r2SCAN on HSE06 geometries predicts that Be on the Hf site in monoclinic hafnia (charge -1, spin 1/2, about C1 symmetry, nucleus: O with 3 Hf at 2.11 to 2.24 Å and 1 O at 2.19 Å, with the most spin) (remark: this charge is never the stable one; in a test radical the isotropic part was over 25% off the all-electron value) has an isotropic ¹⁷O hyperfine coupling a of -74.3 MHz and an axial ¹⁷O hyperfine coupling b (A∥ = a + 2b) of -97.0 MHz.
ωB97M-V//r2SCAN+rVV10 with a CCSD(T) cluster correction predicts that the etch step (*O)2SiF(OH) + HF(g) + H2O(g) → (*O)SiF2(OH) + *OH + H2O(g) (HF breaking the Si-O back bond, with H2O as the proton's relay) on amorphous SiO2 with 4.1 OH per nm² (at a site where one Si atom starts bonded to F at 1.59, O at 1.59, O at 1.61, O at 1.63 Å, 1.45 nm² cell) (remark: r2SCAN+rVV10 missed its lab check on barriers; one patch of a glass that a learned potential made; one site of one small amorphous model; the reference surface relaxed to a lower form; the surface is metastable, as it has a lower form) has an activation barrier (from the adsorbed state) of 0.42 eV.